Computed values

When KI2 in I4/mmm is calculated with r²SCAN+rVV10, the calculated band gap is 1.62 eV.